| Compound | Symmetry | Functional | Remark | E_form [eV/atom] |
|---|---|---|---|---|
| Ge₃Mn₂Si | Amm2 | DFT-PBEsol | not the ground state | -0.09 |
| BrF₃RbSb | P1̄ | DFT-r2SCAN | - | -2.40 |
| Al₃CoPd₂ | P4/mmm | DFT-HSE06 | doubtful: it includes the strain energy of another functional's geometry | -0.87 |
| Se₅Tl₂ | C2/m | DFT-PBEsol | - | -0.14 |
| Al₉In₃Rh₄ | P1 | PET-OMat-S (machine-learned potential) | - | -0.47 |
| CsLaTe₂ | R3m | DFT-HSE06 | - | -1.70 |
| Ge₃S₂Sn₃Te₄ | Cm | DFT-PBEsol | - | -0.21 |
| Au₂Mg₃Pt | P4/mmm | DFT-HSE06 | doubtful: it includes the strain energy of another functional's geometry | -0.71 |
| AlB₂Fe₂ | P4/mbm | DFT-r2SCAN | - | -0.30 |
| AgAuMgY | F4̄3m | DFT-PBEsol | - | -0.57 |
| GeRhTa | Pnma | WC | doubtful: it includes the strain energy of another functional's geometry | -0.55 |
| Cd₄FeOSe₄ | I4̄ | DFT (LDA) | doubtful: it includes the strain energy of another functional's geometry | -0.48 |